Formula  Symmetry  System  Theory  Volume [Å³ per atom]
Ba1 Ca1 Hf2 O6  Amm2, no. 38  -  DFT-LDA  13.7
CdSnSe2  P-6m2  -  rVV10  34.6
Cs4SnS4  P-43m  +1.5% uniaxial strain along [110]  PET-MAD-S 1.6 (machine-learned potential)  38.6
MoCoZn2  P4/mmm  -  MACE-MPA-0 (machine-learned potential)  13.7